| Compound | Symmetry | Functional | Magnetic moment per atom [μB per atom] |
|---|---|---|---|
| La2BiV3O12 | P-1, No. 2 | DFT (r2SCAN) | 0.00 |